Simulation summary

Rb2CuP [Cmcm] by HSE06 -> calculated band gap E_g 1.84 eV